Calculated properties

alpha-Al2O3 [#167], Sb_Al center, charge -2, atom: O with 3 Al at 1.81 to 1.91 Å, 1 Sb at 2.10 Å and 1 O at 2.30 Å, 2.1 Å from the defect by PBEsol ΔSCF on r2SCAN geometries (remark: such values missed their lab check) -> O 1s XPS chemical shift relative to the defect-free host -1.38 eV
amorphous InGaZnO4 (cooled at 3 K/ps), O atom (of a hydroxyl; neighbours Zn at 1.97 Å (which has 4 O), Zn at 2.05 Å (4 O), In at 2.23 Å (6 O); H at 0.988 Å; 0.99 Å from the defect) at interstitial H (charge +1; as a hydroxyl; nearest metals In at 2.3 Å, Zn at 2.4 Å, Zn at 2.4 Å, Ga at 2.7 Å and In at 2.8 Å) by HSE06 ΔSCF on r2SCAN geometries (remark: a learned potential made the glass; includes a lasting rearrangement of the glass; without the cell's charged background, about 0.2 eV higher per unit of positive charge) -> O 1s core-level binding energy shift relative to the O average in the defect-free film 1.23 eV
amorphous In-Ga mixed oxide with a molar In-to-Ga ratio of 3:1, O atom (neighbours Ga at 1.80 Å (which has 4 O), Ga at 1.90 Å (5 O), In at 2.04 Å (5 O); 3.96 Å from the defect) at interstitial H (charge -1; as H on metal; nearest metals Ga at 1.7 Å, In at 1.7 Å, Ga at 2.6 Å, In at 2.9 Å and In at 3.4 Å) by HSE06 ΔSCF on r2SCAN geometries (remark: not checked against measurements; a learned potential made the glass; usually not the lowest form at this charge; includes a lasting rearrangement of the glass; without the cell's charged background, about 0.2 eV higher per unit of positive charge) -> O 1s core-level binding energy shift relative to the O average in the defect-free film 0.03 eV
α-quartz SiO2 [P3221], B on Si's site next to Sn on Si's site, charge -1, atom: O with 1 B at 1.48 Å and 1 Sn at 1.89 Å, 1.5 Å from the defect by HSE06 ΔSCF on r2SCAN geometries (remark: such values missed their lab check) -> O 1s XPS chemical shift relative to the defect-free host -2.43 eV
film of HfO2 on SiO2-covered Si(001), O atom (bonded to 2 Si at 1.63 to 1.64 Å with an angle of 136°; 2.5 Å from the defect's centre; 0.6 Å into the amorphous SiO2 from the Si/SiO2 interface at the channel's upper face) at interstitial H (charge +1; 1.3 Å into the amorphous SiO2 from the Si/SiO2 interface at the channel's upper face) in a stack by r2SCAN ΔSCF on HSE06 geometries (remark: atoms' shifts narrowly missed their lab check; one small model of the interface; not converged with the cell's size) -> O 1s core-level shift relative to the mean binding energy inside the defect-free amorphous SiO2 on the channel's upper face -0.50 eV
hydroxylated monoclinic ZrO2(-111), with 4.5 bridging OH per nm², O atom (bonded to H and C, and to Zr of the surface; donating an H bond to O) of intact adsorbed HCOOH, coverage 0.75 per nm² by PBEsol ΔSCF on r2SCAN+rVV10 geometries (remark: not checked against measurements; at best metastable, as a reacted form is lower; a bond of the surface opens) -> O 1s CLS vs. gaseous HCOOH (O site bonded to H and C) -3.48 eV
pristine RuAl (110) facet, O atom (bonded to C, and to Al and Ru of the surface) of intact adsorbed acetic acid, 1.00 nm⁻² coverage by RPBE ΔSCF on r2SCAN+rVV10 geometries (remark: not checked against measurements) -> ΔBE(O 1s) vs. O bonded to C in AcOH(g) (adsorbate-free surface work function Φ added) -2.03 eV
bare β-Ga2O3 (010) surface, O atom (in C5HF6O2; bonded to C; accepting an H bond from O) of reacted hexafluoroacetylacetone (enol) (split into C5HF6O2 (on Ga and O) and H (on O)), 0.73 nm⁻² coverage by r2SCAN ΔSCF on r2SCAN+rVV10 geometries (remark: not checked against measurements; the surface is metastable, as it has a lower form; other products may be lower) -> core-level O 1s binding-energy shift (relative to O bonded to C in gaseous Hhfac) -1.30 eV, initial-state part of the O 1s shift (relative to O bonded to C in gaseous Hhfac) -0.16 eV, final-state (screening) part of the O 1s shift (relative to O bonded to C in gaseous Hhfac) -1.14 eV
GeO2 on Ge(111), O atom (bonded to 1 H at 0.97 Å and 1 Ge at 1.73 Å with an angle of 111°; 5.2 Å into the amorphous GeO2 from the interface) in a stack by r2SCAN ΔSCF on HSE06 geometries (remark: atoms' shifts narrowly missed their lab check; one small model of the interface) -> ΔBE(O 1s) vs. the amorphous GeO2 interior mean 0.29 eV
amorphous Ga-Zn mixed oxide with a molar Ga-to-Zn ratio of 1:5, O atom (of a hydroxyl; neighbours Zn at 1.98 Å (which has 4 O), Zn at 2.02 Å (4 O), Zn at 2.06 Å (4 O); H at 0.970 Å; 0.97 Å from the defect) at interstitial H (charge -1; as a hydroxyl; nearest metals Zn at 2.5 Å, Zn at 2.5 Å, Zn at 2.6 Å, Zn at 2.6 Å and Zn at 3.1 Å) by r2SCAN ΔSCF (remark: a learned potential made the glass; metals trap two of the electrons, and in HSE06 such forms are almost never as stable as charge +1; includes a lasting rearrangement of the glass; without the cell's charged background, about 0.2 eV higher per unit of positive charge) -> O 1s core-level binding energy shift relative to the O average in the defect-free film 1.93 eV
amorphous In-Ga-Zn oxide (In:Ga:Zn = 1:3:2), O atom (neighbours Ga at 1.85 Å (which has 4 O), Ga at 1.94 Å (4 O), Ga at 1.98 Å (4 O); 2.43 Å from the defect) at an O vacancy (charge +2; the missing O was bonded to 2 In and 1 Ga; nearest metals Ga at 2.0 Å, Ga at 2.4 Å, In at 2.4 Å, In at 3.0 Å and Ga at 3.0 Å) by r2SCAN ΔSCF (remark: not checked against measurements; a learned potential made the glass; includes a lasting rearrangement of the glass; without the cell's charged background, about 0.2 eV higher per unit of positive charge) -> O 1s core-level binding energy shift relative to the O average in the defect-free film 0.90 eV
amorphous Ga-Zn mixed oxide with a molar Ga-to-Zn ratio of 2:1, O atom (neighbours Ga at 1.80 Å (which has 4 O), Ga at 1.90 Å (6 O), Zn at 1.99 Å (4 O)), undefected host, quenched structure no. 2 by r2SCAN ΔSCF (remark: not checked against measurements; a learned potential made the glass) -> O 1s core-level binding energy shift relative to the O average in the defect-free film -0.54 eV
a-HfO2 on monolayer WSe2, O atom (bonded to 2 Hf at 1.98 to 2.01 Å with an angle of 104°; 5.5 Å into the amorphous HfO2 from the interface) in a stack by HSE06 ΔSCF on HSE06+D3(BJ) geometries (remark: atoms' shifts narrowly missed their lab check; one small model of the interface) -> ΔBE(O 1s) vs. the amorphous HfO2 interior mean -0.61 eV
amorphous Ga-Zn mixed oxide with a molar Ga-to-Zn ratio of 1:2, O atom (of a hydroxyl; neighbours Zn at 1.89 Å (which has 4 O), Zn at 2.13 Å (6 O); H at 0.967 Å; 0.97 Å from the defect) at interstitial H (charge -1; as a hydroxyl; nearest metals Ga at 2.3 Å, Zn at 2.3 Å, Zn at 2.4 Å, Zn at 2.6 Å and Zn at 2.7 Å) by r2SCAN ΔSCF (remark: a learned potential made the glass; metals trap two of the electrons, and in HSE06 such forms are almost never as stable as charge +1; includes a lasting rearrangement of the glass; without the cell's charged background, about 0.2 eV higher per unit of positive charge) -> O 1s core-level binding energy shift relative to the O average in the defect-free film 0.44 eV
amorphous In-Zn mixed oxide with a molar In-to-Zn ratio of 1:2, O atom (neighbours Zn at 2.00 Å (which has 4 O), In at 2.09 Å (5 O), In at 2.21 Å (6 O), Zn at 2.33 Å (5 O)), undefected host, quenched structure no. 1 by LAK ΔSCF on r2SCAN geometries (remark: not checked against measurements; a learned potential made the glass) -> O 1s core-level binding energy shift relative to the O average in the defect-free film -0.31 eV
SiO2/Si(001) (model 2), O atom (bonded to 2 Si at 1.62 to 1.64 Å with an angle of 130°; 2.6 Å from the defect's centre; 0.2 Å into the Si from the interface) at interstitial H (charge 0; spin moment 1 μB; 1.9 Å into the Si from the interface) in a stack by PBEsol ΔSCF on HSE06 geometries (remark: atoms' shifts narrowly missed their lab check; one small model of the interface; the mean of any spin-split line; includes this model's interface dipole) -> O 1s XPS peak shift toward higher binding energy from the average position inside the amorphous SiO2 before the defect is introduced -1.39 eV